Simulation summary

* orthorhombic vanadium(IV) sulfide (VS2) [Cmce], two-dimensional structure, 1L: rev-vdW-DF2+SOC electron work function 6.1 eV
* cubic K2NbRuO6 [Fm-3m]: r2SCAN a-axis length 7.859 Å
* tetragonal Zr2PtNi2 [P4/mbm], (100) facet, film thickness 10.3 Å: LDA (remark: doubtful: it includes the strain energy of another functional's geometry) surface formation energy 2.4 J/m^2
* tetragonal Ac3O4I [P4/mmm], substitutional tellurium impurity at the iodine site, 1 of 4 replaced: r2SCAN net spin magnetic moment per cell 1 μB, highest spin moment of any atom 0.441 μB
* cubic CoFe [Pm-3m], substitutional rhodium impurity at the iron site, 1 of 16 replaced: PBEsol DOS within ~0.4 eV of E_F 0.841 states/eV per atom, spin polarization P close to the Fermi level -60.40 %, highest spin moment of any atom 2.710 μB
* monoclinic Mg4Cd3Hg3S2Se8 [Pm]: r2SCAN average nearest-neighbor distance around Cd (CN = 4) 2.631 Å, average nearest-neighbor distance around Hg (CN = 4) 2.655 Å
* Sr2Ag2PBi [P3m1], (11-20) surface, 9.3 Å film: HSE06 electron affinity (EA) 2.9 eV
* tetragonal Pd8Al [I4/mmm]: MEAM (force field) polycrystalline shear modulus in the Voigt-Reuss-Hill approximation 45.57 GPa, isotropic Young's modulus in the Voigt–Reuss–Hill (VRH) scheme 126.7 GPa, C11 277.0 GPa, C12 123.9 GPa, C13 172.9 GPa, C33 228.9 GPa
* monoclinic ZnCdV2O7 [C2]: PBEsol V/N 13 A^3/atom
* Ru6CoAg [P4/mmm], Zn substituting for Ag, 1 in 4: HSE06 substitutional energy -1.5 eV
* tetragonal Ti4Pd4Zn [I4/mmm], (001) facet, film thickness 3.8 Å: vdW-DF-cx DOS within ~0.2 eV of E_F 1.371 states/eV per atom
* trigonal CsMnVCl6 [P312], (11-20) facet, film thickness 6.3 Å: r2SCAN+rVV10 computed bandgap 1.3 eV
* monoclinic vanadium(IV) oxyfluoride (VOF2) [P21/c]: PBEsol+U highest spin moment of any atom 1.050 μB
* Ti5Ge3 [P63/mcm], Rh substituting for Ti (15-fold site), 1 in 20: r2SCAN DOS within ~0.4 eV of E_F 0.717 states/eV per atom
* monoclinic Cs3Rb2I5 [C2/m], (100) facet, film thickness 7.6 Å: r2SCAN ionisation energy 4.8 eV
* triclinic CaBiBS4 [P-1], neutral calcium self-interstitial, 28-atom simulation cell, with respect to the elemental phases: r2SCAN (remark: doubtful: it includes the strain energy of another functional's geometry) E_form -1.6 eV